Computed values

At the rev-vdW-DF2//r2SCAN+rVV10 level, the reaction O-AlMe2* + glycol → O-AlMe(OCH2CH2OH)* + CH4 (co-reactant's ligand exchange; following O-H* + AlMe3 → O-AlMe2* + CH4; the grafted Al is bonded to one O and one OH of the surface) on α-cristobalite SiO2(101) with a single-silanol surface concentration of 4.9 × 10¹⁴ cm⁻² (slab area 1.63 nm² per cell) (remark: r2SCAN+rVV10 missed its lab check on barriers) shows an activation energy Ea measured from the adsorbed state of 0.70 eV, an energy of the transition state with respect to the infinitely separated reactants of -0.54 eV and an activation barrier for the reverse reaction, starting from the adsorbed products of 1.25 eV.